At the r²SCAN+rVV10//rev-vdW-DF2 level, c-[C(C(CH)(CH₂))CH(O)CHC(C)CHCH]* + O* → c-[C(C(C)(CH₂))CH(O)CHC(C)CHCH]* + OH* on Ru(0001) (remark: the same calculation in rev-vdW-DF2 missed its lab check) shows an activation barrier with respect to the separately adsorbed reactants of 1.62 eV.

According to optB88-vdW//rev-vdW-DF2, conversion of surface-bound cyclo[C(CH)CHCHCHCHCH] to cyclo[C(C)CHCHCHCHCH] by O adatoms, with OH* as co-product, on Mo(110) (remark: the same calculation in rev-vdW-DF2 missed its lab check) has an activation barrier with respect to the separately adsorbed reactants of 1.38 eV.